First-principles data

CoRh in R$\bar{3}$m, No. 166 was studied in DFT (PBEsol), where its formation energy equals 0.1 eV/atom. Ga$_{4}$C in R$\bar{3}$m, No. 166 was studied in DFT (PBE), where its formation energy equals 0.4 eV/atom. ordered HgS$_{0.5}$Se$_{0.5}$ in P3m1, No. 156 was studied in DFT (LDA), where its formation energy equals -0.2 eV/atom. Zr$_{3}$HfC$_{2}$N$_{2}$ in Cm, No. 8 was studied in DFT (LDA), where its formation energy equals -1.6 eV/atom. Sn4SSeTe2 in Pm was studied in PET-OMat-S (machine-learned potential) (remark: doubtful: it includes the strain energy of another functional's geometry), where its formation energy equals -0.3 eV/atom. HfTa3C4 in C2/m was studied in DFT (PBE), where its formation energy equals -0.8 eV/atom. ZnCdCu$_{2}$O$_{4}$ in Pm, No. 6 was studied in AM05, where its formation energy equals -0.7 eV/atom. Within MACE-MPA-0+D3(BJ) (machine-learned potential), CsRbPb2Br6 in P4/mmm is found to have a formation energy of -1.5 eV/atom.